strontium niobium oxide (SrNb2O6) [Pbam] by r2SCAN -> maximum zone-centre vibrational frequency of the computational cell 863.4 1/cm
Ga3AlP3Sb [R3m] by PET-OMat-S (machine-learned potential) -> ΔE_f -0.30 eV per atom
intermetallic TiAu2 [I4/mmm] by PBEsol -> frequency of the lowest Γ-point optical mode (negative values denote imaginary frequencies) 120.3 1/cm
Sc5Co4Ni [P4/mmm], +2.4% uniaxial strain along [100] by HSE06 -> σ_uniaxial (tensile > 0) 3.446 GPa